## Zn3In2O6 (R3m)
DFT (PBE) results
remark: doubtful: it includes the strain energy of another functional's geometry
E<sub>form</sub>: -1.45 eV atom⁻¹

## Ba2 O6 Ti1 Zr1 (Fm-3m)
optB88-vdW results
E<sub>form</sub>: -3.74 eV atom⁻¹

## Cl1 K4 N1 (P-6m2)
rev-vdW-DF2 results
E<sub>form</sub>: -0.29 eV atom⁻¹

## LiSbCr4O8 (Imm2)
PW91 results
E<sub>form</sub>: -2.00 eV atom⁻¹

## Ge1 Sb2 Te4 (I-4m2)
DFT (PBEsol) results
E<sub>form</sub>: -0.01 eV atom⁻¹
measured: Ge1 Sb2 Te4 (phase not stated): formation enthalpy -92 kJ/mol

## Ga8N5P3 (P3m1)
PET-OMat-S (machine-learned potential) results
E<sub>form</sub>: -0.26 eV atom⁻¹

## Mg3Co3Al7 (P63/mmc)
DFT (PBE) results
E<sub>form</sub>: -0.23 eV atom⁻¹

## AlInN2 (P-4m2)
DFT (PBE) results
E<sub>form</sub>: -0.57 eV atom⁻¹